DFT results

crystal  case  theory  remark  change in adsorption energy from the clean surface (positive if weaker) [eV]
Ru(acac)3 adsorbed on Ru(10-15) precovered with 5.9 Al per nm²  1.69 nm² cell, acac: acetylacetonate  optB88-vdW//rev-vdW-DF2  the same calculation in rev-vdW-DF2 missed its lab check on clean surfaces; the clean surface was searched harder than the layer; it binds differently on the clean surface  2.75
MoO2Cl2 on Si-precovered Mo(321) (5.4 Si/nm²)  1.11 nm² cell  optB88-vdW//rev-vdW-DF2  the same calculation in rev-vdW-DF2 missed its lab check on clean surfaces; it may split as it lands; an adsorbed state may be short-lived  2.21